Calculated properties

gaseous AlHCl, name: chlorohydridoaluminium
functional: r2SCAN-D4//ωB97X-D3(BJ)
adiabatic ionization energy: 7.59 eV

β-Si3N4(0001) with 6.0 NH2 and 6.0 NH per nm², C atom (in C8H10O2Ru; bonded to 2 H, C and Ru; one of 2 alike) of the adsorbed product of the step Ru(dmbd)(CO)3 → Ru(dmbd)(CO)2* + CO (dmbd = 2,3-dimethylbutadiene), coverage 0.67 per nm²
functional: r2SCAN+rVV10
remark: the product may have lower forms
bond length C-H: 1.08 Å
bond length C-C: 1.44 Å
bond length C-Ru: 2.20 Å
height above the adsorbate-free surface's top heavy atom: 2.6 Å

GaN (P63mc) with Ge on 2.78% of the N sites (1.2×10²¹ cm⁻³), periodic array of neutral dopants, at the undoped r2SCAN lattice, no spin-orbit coupling
functional: LAK on r2SCAN geometries
remark: not checked against measurements; one dopant per cell can't show mixed charge states
number of free carriers per dopant in the host's bands: 0.00

dissociative electron capture by gaseous C₂F₅CN to give CF₂CF₂CN + F⁻, parent molecule: pentafluoropropionitrile
functional: B2GP-PLYP-D3(BJ)//ωB97X-D3(BJ)
remark: not checked against measurements
thermochemical threshold energy at 0 K: 1.85 eV

free-standing 2H-phase MoTe₂ monolayer with one Te atom replaced by N₂
functional: r2SCAN+rVV10
remark: not checked against measurements
formation energy when neutral (from N2 gas and solid Te): 2.42 eV

monoclinic HfO₂, Fe replacing Hf, charge 0, spin 2, about C1 symmetry, nucleus: O with 1 Fe at 1.82 Å and 2 Hf at 2.13 to 2.17 Å, 1.82 Å from the atom with the most spin
functional: DFT-HSE06
remark: the ground state is unsure
isotropic ¹⁷O hyperfine coupling a: -6.59 MHz
axial ¹⁷O hyperfine coupling b (A∥ = a + 2b): 4.32 MHz
quadrupole coupling eQVzz/h of ¹⁷O: -6.15 MHz
field-gradient asymmetry η: 0.14
net spin on the atom (in its Voronoi cell): 0.050 electrons
net s spin on the atom (in its PAW sphere): 0.003 electrons

gaseous ZrH(NHMe)3, name: hydridotris(methylamido)zirconium
functional: PBE0-D3(BJ)//ωB97X-D3(BJ)
remark: not checked against measurements; the ion is at best metastable
adiabatic electron affinity: -0.20 eV
anion vertical detachment energy: 0.30 eV

ionizing collision of an electron with a free AlH(AsH₃) molecule producing Al(AsH₃) + H⁺ + 2e
functional: r2SCAN-D4//ωB97X-D3(BJ)
remark: not checked against measurements; the neutral has a lower form
thermochemical threshold energy at 0 K: 16.44 eV

CH3I adsorbed on Si-terminated NbSi2(10-12)
functional: detailed balance with unit sticking on r2SCAN+rVV10//rev-vdW-DF2
remark: the same calculation in rev-vdW-DF2 missed its lab check on binding energies
log10 of the desorption rate constant in s⁻¹ (200 °C): 8.1
log10 of the desorption rate constant in s⁻¹ (300 °C): 9.3
log10 of the desorption rate constant in s⁻¹ (400 °C): 10.1

ZnO (space group P63mc), prismatic stacking fault on (11-20), with a shift of 1/2[1-101]
functional: DFT-r2SCAN
remark: not checked against measurements
fault energy: 522 mJ/m²

ferroelectric LiTaO3 (space group R3c), interstitial B
functional: r2SCAN with HSE06 band edges
remark: a lower state may be missing
highest stable charge: 3 e
lowest stable charge: -1 e

AlAs (space group F4̄3m), S substituting for As at the (110) antiphase boundary, after a lateral shift from the ideal structure, charge state +1
functional: PBEsol on r2SCAN geometries
remark: not checked against measurements; the reference site may not be converged
segregation energy (on the site nearest the fault plane, negative if bound): 0.501 eV
segregation energy (on the lowest site near the fault, negative if bound): -0.115 eV

monoclinic P21/c polymorph of ZrO₂ doped with lanthanum (12.5% of metal sites, each cation plane normal to the polar phase's b axis filled before the adjacent one is started) and compensated by oxygen vacancies (3.12% of oxygen sites), unstrained Zr₂₈La₄O₆₂ supercell
functional: DFT (LDA)
remark: not checked against measurements
mean optical permittivity: 5.23

clean Ir(111), Cl atom (in ClP; bonded to P) of reacted PCl3 (split into ClP (on Ir) and 2 × Cl (on Ir)), 0.98 nm⁻² coverage
functional: r2SCAN+rVV10
remark: other products may be lower
bond length Cl-P: 2.03 Å
height above the adsorbate-free surface's top heavy atom: 3.6 Å

reaction Ru(C6H6)(chd)* → Ru(cyclo[CH2CHCHCHCHCH])(C6H6)* + H* on Ru(0001) precovered with 7.5 O per nm², 1.59 nm² cell, chd: 1,3-cyclohexadiene
functional: harmonic transition-state theory on rev-vdW-DF2
remark: this method missed its lab check on clean surfaces' barriers; any barrier to entering the layer is left out; may be too fast, as any rise to the separated fragments isn't counted
log10 of the reaction probability per collision from the gas (300 °C, if the layer doesn't block it): -2.6

gaseous MoSF, name: fluorosulfidomolybdenum
functional: CCSD(T)//ωB97X-D3(BJ)
remark: not checked against measurements; spin-contaminated
vertical ionization energy: 8.73 eV
adiabatic ionization energy: 8.47 eV